When the initial uptake of RuO4 with no inhibitor on clean Ru(0001) compared with amorphous SiO<sub>2</sub> with an OH density of 4.1 nm⁻² (P<sub>prec</sub> = 10 Pa) is calculated with transition-state theory on rev-vdW-DF2//r2SCAN+rVV10 (no better than guessing on published processes) (remark: this method missed its lab check on sticking probabilities; first steps on ideal surfaces, not a film's selectivity; one patch of a glass that a learned potential made; the limits are for a further step that takes 1 s or no time; the slab has a lower form; this approach missed its lab check on selectivity; uptake on Ru(0001) may be too high), the lower limit of log10 of the uptake rate on Ru(0001) over that on SiO2 (150 °C) is 12.2, the lower limit of log10 of the uptake rate on Ru(0001) over that on SiO2 (250 °C) is 10.7, the lower limit of log10 of the uptake rate on Ru(0001) over that on SiO2 (350 °C) is 9.6, the upper limit of log10 of the uptake rate on Ru(0001) over that on SiO2 (150 °C) is 24.7, the upper limit of log10 of the uptake rate on Ru(0001) over that on SiO2 (250 °C) is 23.1 and the upper limit of log10 of the uptake rate on Ru(0001) over that on SiO2 (350 °C) is 21.9.